Computed values

H-covered Si(001)-2×1, reaction Ge2H6(g) + H* → GeH3* + GeH4(g) (exchange with a surface group; the molecule's Ge atom gives one of its own H atoms to the leaving group, and takes the surface's) at a surface Si atom, 2.36 nm² cell by r2SCAN+rVV10 (remark: not checked against measurements; a lower path may exist) -> forward reaction barrier from the adsorbed state 1.78 eV, ΔE‡ measured from the infinitely separated reactants 1.44 eV, E_a,rev (from adsorbed products) 1.73 eV, effective energy barrier including the desorption step (largest climb from any state to any later state) 1.78 eV
amorphous Si₃N₄ surface with 4.3 NH₂ nm⁻² and 4.3 NH nm⁻², reaction C2H5S2* + H* → ethanedithiol at a full inhibitor layer of 1,2-ethanedithiol (bound by ethanedithiol + NH2* → C2H5S2* + NH3; 3.4 per nm²), supercell area of 1.16 nm² by ωB97M-V//r2SCAN+rVV10 (remark: r2SCAN+rVV10 missed its lab check on layers' densities and losses; a lower path may exist; its edge-sharing tetrahedra may be unusually reactive; one patch of a glass that a learned potential made; the products lie above the transition state; the reference surface relaxed to a lower form; the slab has a lower form) -> E_a 2.54 eV
H-terminated Si(001)-(2×1) except at the reaction site, reaction CH3* + H* → CH4(g) (recombinative desorption) at facing atoms of two dimer rows (Ge-CH3 and Ge-H), surface supercell of 2.36 nm² by RPBE//r2SCAN+rVV10 (remark: r2SCAN+rVV10 missed its lab check on barriers; a state with two lone dangling bonds may have a lower, spin-polarized form) -> E_a (relative to the path's starting point) 2.23 eV, E_a,rev (from adsorbed products) 1.14 eV
OH-terminated amorphous Al₂O₃ (7.2 OH nm⁻²), reaction C4H10O3P* + H2 → BuPO3H2 + H* at a full inhibitor layer of butylphosphonic acid (bound by BuPO3H2 + OH* → PC4H10O3* + H2O; 5.4 per nm²), supercell area of 1.11 nm² by r2SCAN+rVV10 (remark: this method missed its lab check on layers' densities and losses; a higher saddle may lie on the way; one patch of a glass that a learned potential made; the reference surface relaxed to a lower form; the slab has a lower form) -> transition-state energy relative to the adsorbed state 1.89 eV, transition-state level, with the zero of energy at the separated reactants 1.84 eV
α-cristobalite SiO₂(101) with 4.9 ≡Si-OH per nm² (one OH per surface Si bearing it), etch step (*O)3Si(OH) + HF(g) → (*O)2SiF(OH) + *OH (HF breaking the Si-O back bond), cell area 1.63 nm² by ωB97M-V//r2SCAN+rVV10 (remark: r2SCAN+rVV10 missed its lab check on barriers; a higher saddle may lie on the way) -> intrinsic barrier from the adsorbed state 1.41 eV, relative energy of the transition state, with the separated reactants as zero 0.78 eV, E_b,rev 0.63 eV
pristine Rh(111) surface, reaction MoCl5 → MoCl4* + Cl* (dissociative adsorption), surface supercell of 0.99 nm² by rev-vdW-DF2//r2SCAN+rVV10 (remark: r2SCAN+rVV10 missed its lab check on barriers; its electronic state is in doubt; r2SCAN+rVV10's magnetism here may be an artefact) -> forward reaction barrier from the adsorbed state 0.15 eV, ΔE‡ measured from the infinitely separated reactants -4.17 eV, energy barrier of the reverse step 0.35 eV
bare a-HfO₂ slab, etch step *Hf + *OH + HCl(g) → *Hf-Cl + H2O(g) (HCl turning OH into H2O; once the site has reacted with 1 HCl), cell area 1.19 nm² by HSE06-D3(BJ)//r2SCAN+rVV10 (remark: not checked against measurements; a barrierless path may exist; one patch of a glass that a learned potential made) -> intrinsic barrier from the adsorbed state 0.44 eV, relative energy of the transition state, with the separated reactants as zero -0.04 eV, reverse activation barrier relative to the adsorbed products 0.24 eV, overall activation barrier including product desorption (maximum energy increase from any state to a subsequent one) 0.55 eV
clean ruthenium (0001) surface, reaction NMe3 → C3H8N* + H* (by C-H scission; NMe3 = trimethylamine), supercell area of 1.01 nm² by rev-vdW-DF2//r2SCAN+rVV10 (remark: r2SCAN+rVV10 missed its lab check on barriers) -> transition-state energy relative to the adsorbed state 0.64 eV, transition-state level, with the zero of energy at the separated reactants -0.64 eV